Calculations on Ti3SnO8 in C2/m (+2.4% biaxial strain in the (001) plane) with PBE yield a hole effective mass (harmonic mean over directions) of 2.629 m_0.
With GLLB-SC, we obtain for GeSn2N4 in Pm (remark: doubtful) a hole effective mass (harmonic mean over directions) of 1.954 m_0.
Calculations on Ga3PAsSb in Imm2 with GLLB-SC yield a hole effective mass (harmonic mean over directions) of 0.114 m_0.
Calculations on ScYSi2O7 in C2 with PBEsol yield a hole effective mass (harmonic mean over directions) of 2.361 m_0.
Calculations on rock-salt RbBr in Fm-3m with LDA yield a hole effective mass (harmonic mean over directions) of 1.419 m_0.
Calculations on SiGe5N8 in Pm (+1% biaxial strain in the (001) plane) with LDA (remark: doubtful) yield a hole effective mass (harmonic mean over directions) of 1.719 m_0 and an E_strain of 2.461 meV per atom.
Calculations on Al2GaIn3N6 in Cm with PBEsol yield a hole effective mass (harmonic mean over directions) of 0.368 m_0.
With PBE, we obtain for ordered Ge1.5Si1.5N4 in C2 (+2.4% strain applied along the [100] axis) (remark: doubtful) a hole effective mass (harmonic mean over directions) of 1.450 m_0 and an E_strain of 6.244 meV per atom.
Calculations on GeHfO4 in P312 with PBEsol (remark: doubtful) yield a hole effective mass (harmonic mean over directions) of 2.808 m_0.
With r2SCAN, we obtain for In8TeSSe6 in Cm (+0.8% (100) biaxial strain) a hole effective mass (harmonic mean over directions) of 0.213 m_0.
Calculations on ordered Hf0.5Ti0.5O2 in P-421m (-1% strain applied along the [100] axis) with PBE yield a hole effective mass (harmonic mean over directions) of 2.466 m_0, an E_strain of 0.553 meV per atom and a σ_uniaxial (tensile > 0) of -1.393 GPa.
As measured, unstrained C (diamond, Fd-3m) has a hole mass of 1.1 m_e (300 K). Calculations on diamond (C) (-3% (001) biaxial strain) with r2SCAN yield a hole effective mass (harmonic mean over directions) of 0.303 m_0.
Calculations on ordered GaSe0.5S0.5 in P3m1 (+2% strain applied along the [11-20] axis) with PBE+D3(BJ) yield a hole effective mass (harmonic mean over directions) of 0.269 m_0, an E_strain of 2.341 meV per atom and a σ_uniaxial (tensile > 0) of 1.715 GPa.
With PBE+D3, we obtain for AlInCu2O4 in P-6m2 (at 2 GPa) (remark: doubtful: the differences between the cells may be largely numerical noise or rounding) a hole effective mass (harmonic mean over directions) of 1.721 m_0.
Calculations on CdZnTe2 in P-4m2 (-1% biaxial strain in the (001) plane) with PW91 yield a hole effective mass (harmonic mean over directions) of 0.153 m_0, an E_strain of 1.027 meV per atom and a mean in-plane stress σ∥ (positive = tensile) of -0.502 GPa.
With PBEsol, we obtain for Ta2ScYO8 in P2 (+1.6% (001) biaxial strain) (remark: doubtful) a hole effective mass (harmonic mean over directions) of 2.658 m_0.
Calculations on GaB5N3P3 in P-6m2 (at 1.5 GPa) with LDA yield a hole effective mass (harmonic mean over directions) of 0.179 m_0.
With LDA, we obtain for ScN in P63/mmc (remark: doubtful: the gap is so narrow that the bands may be inverted) a hole effective mass (harmonic mean over directions) of 0.326 m_0.
With LDA+SOC, we obtain for Ga2PAs in Pmn21 (-1% biaxial strain in the (001) plane) a hole effective mass (harmonic mean over directions) of 0.132 m_0.
With PBE, we obtain for AlIn2P2As in Imm2 a hole effective mass (harmonic mean over directions) of 0.186 m_0.
Calculations on Li2GeO3 in Cmc21 with r2SCAN (remark: doubtful) yield a hole effective mass (harmonic mean over directions) of 2.833 m_0.
With PBE, we obtain for VNb2TaO10 in P-4 ((001)-plane biaxial strain: -3.6%, cell clamped out of plane) (remark: doubtful) a hole effective mass (harmonic mean over directions) of 1.701 m_0.
Calculations on YAlN2 in P4/mmm with PBEsol yield a hole effective mass (harmonic mean over directions) of 0.221 m_0, a G_Hill of 139.5 GPa, a Young's modulus E in the Hill approximation of 335.0 GPa, an elastic stiffness coefficient c11 of 376.4 GPa and an elastic stiffness coefficient c12 of 76.63 GPa.
With r²SCAN+rVV10, we obtain for AlGa3InP5 in Cm (lattice fixed to that of InGa3AlAs5) a hole effective mass (harmonic mean over directions) of 0.188 m_0.